Within GGA-PBEsol, N₂W (space group P-6m2) (+1.2% biaxial strain in the (10-10) plane) is found to have a static εr of 14.0.